Computed values

r²SCAN run on single F-for-O substitution in an amorphous InGaZnO4 model obtained by cooling at 270 K ps⁻¹, at an O site originally bonded to Ga at 1.87 Å, Zn at 2.03 Å, Zn at 2.05 Å, In at 2.26 Å (remark: a learned potential made the glass; not checked against measurements; one site in one model; in a larger cell the conduction band may take its electrons; includes a lasting rearrangement of the glass) finished: charge-state transition level (+/-) under the CBM = -0.83 eV